Calculations on Ni substituting for Mn (site 2 of 2) in Mn6GaGe (space group P-6m2) (1 in 18) with r²SCAN (remark: doubtful: the cells may be in different spin or electronic states, so their differences needn't come from the stated change) yield a substitutional energy of 0.6 eV.
With r²SCAN, we obtain for V substituting for Ta (site 2 of 2) in Ta4TiC5 (space group R-3m) (1 in 16) a substitutional energy of 0.4 eV.
With HSE, we obtain for Re substituting for Mo in Zr6MoAg (space group C2/m) (1 in 4) a substitutional energy of -0.8 eV.
With MACE-MPA-0 (machine-learned potential), we obtain for a Sb dopant on a Hg site (SbHg) (site 5 of 7) in triclinic Hg7Se2Te5 (space group P1) (1 in 14) a substitutional energy of 0.9 eV.